We ran LAK on r²SCAN geometries on a Ga atom (with a share of the trapped electrons; neighbours O at 1.83, 1.83 and 1.91 Å; nearest metal Zn at 2.57 Å; 1.46 Å from the defect) at an O vacancy (charge 0; the missing O was bonded to 2 In, 1 Ga and 1 Zn; nearest metals Ga at 1.5 Å, Zn at 1.8 Å, In at 2.0 Å, In at 2.5 Å and Zn at 3.3 Å) in a-InGaZnO4 (cooling rate 3 K/ps) (remark: such values missed their lab check; a learned potential made the glass; the sign means little, as η is near 1) and found that its C_Q(⁷¹Ga) is 13.9 MHz and its EFG asymmetry parameter η is 0.71.